CaPtAl [Pbcm]
functional: MACE-MPA-0 (machine-learned potential)
remark: without LO-TO splitting
highest optical phonon frequency at Γ: 328 1/cm

Ti3Ir2Pd [#123]
functional: DFT (PBEsol)
remark: without LO-TO splitting
highest optical phonon frequency at Γ: 299 1/cm

Au2SnSb [#160]
functional: MACE-MPA-0 (machine-learned potential)
remark: without LO-TO splitting
highest optical phonon frequency at Γ: 103 1/cm

TiTaMn [#107]
functional: DFT (PBEsol)
remark: without LO-TO splitting
highest optical phonon frequency at Γ: 289 1/cm

Ti2MoAu [#225]
functional: DFT (PBEsol)
remark: without LO-TO splitting
highest optical phonon frequency at Γ: 238 1/cm

ZrTiAg [#129]
functional: DFT (PBEsol)
remark: without LO-TO splitting
highest optical phonon frequency at Γ: 273 1/cm

Fe4CoAl2 [R-3m]
functional: EAM (force field)
remark: without LO-TO splitting
highest optical phonon frequency at Γ: 317 1/cm

FeIr2Rh [#139]
functional: DFT (PBEsol)
remark: without LO-TO splitting
highest optical phonon frequency at Γ: 238 1/cm

Sr6MgAg [#139]
functional: DFT (PBEsol)
remark: without LO-TO splitting
highest optical phonon frequency at Γ: 176 1/cm

La5As4Bi [#139]
functional: DFT (PBEsol)
remark: without LO-TO splitting
highest optical phonon frequency at Γ: 177 1/cm

HfPd2Ag [#123]
functional: DFT (PBEsol)
remark: without LO-TO splitting
highest optical phonon frequency at Γ: 188 1/cm

AcScTeO6 [P312]
functional: MACE-MPA-0 (machine-learned potential)
remark: without LO-TO splitting
highest optical phonon frequency at Γ: 664 1/cm

Zn2Ge3O8 [#12]
functional: rigid-ion Morse (force field)
remark: without LO-TO splitting
highest optical phonon frequency at Γ: 905 1/cm

RuIrPd [#156]
functional: PET-OMAD-S (machine-learned potential)
remark: without LO-TO splitting
highest optical phonon frequency at Γ: 246 1/cm

MgYPdAg [#216]
functional: DFT (PBEsol)
remark: without LO-TO splitting
highest optical phonon frequency at Γ: 222 1/cm

Nb2TiVO8 [#65]
functional: DFT (PBEsol)
remark: without LO-TO splitting
highest optical phonon frequency at Γ: 684 1/cm